Crystal, Space group, Method, "abs. cross section per particle volume (small sphere in water, 400–700 nm) [μm²/μm³]", "abs. cross section per particle volume (small sphere in water, 700–1350 nm) [μm²/μm³]"
ZnMn4C2P, "P-6m2, #187", r²SCAN, 12, 3.1